Simulation summary

| formula | system | functional | remark | conduction band minimum below the vacuum level [eV] |
|---|---|---|---|---|
| SiV2MoO10 | free-standing 2D crystal, uniaxially strained in-plane by +3%, normal to a shortest lattice vector, remaining dimensions unchanged | PBEsol | - | 6.32 |
| GeAsSe | sheet, +1% uniaxial strain in its plane, at right angles to a shortest lattice vector | PBEsol | - | 3.97 |
| GaS | sheet | PBEsol | - | 3.84 |
| SnSe2 | sheet, +2.4% uniaxial strain in its plane, at right angles to a shortest lattice vector | PBE | - | 5.37 |
| BAs | free-standing 2D crystal | WC | - | 4.13 |
| Bi2ScIn3Sb2Te12 | sheet, -1.5% biaxial strain in its plane | PBE | doubtful | 4.97 |
| ordered WS1.5Se0.5 | free-standing 2D crystal | r2SCAN | doubtful | 3.51 |
| ReNbS2Te2 | free-standing 2D crystal, ε_biax = +2.4% in plane | r2SCAN | doubtful | 3.87 |
| WSe2 | sheet, +1% biaxial strain in its plane | PBEsol | - | 3.60 |
| ordered Hf0.75Zr0.25Se2 | free-standing 2D crystal, ε_biax = +0.75% in plane | PBE | - | 5.00 |
| Sn2ZrPtS4Se4 | sheet, +1.5% uniaxial strain in its plane, at right angles to a shortest lattice vector | r2SCAN | - | 5.41 |
| ordered PbS0.5Se0.5 | free-standing 2D crystal | r2SCAN | doubtful | 2.79 |
| Bi2SeTe2 | free-standing 2D crystal | PBEsol | doubtful | 4.37 |
| SnGe3Se4 | sheet, -1.6% biaxial strain in its plane | PBE | doubtful | 3.37 |
| PbSO4 | sheet | PBEsol | - | 3.25 |
| ordered In0.5Ga0.5S0.5Se0.5 | free-standing 2D crystal | LDA | doubtful | 4.38 |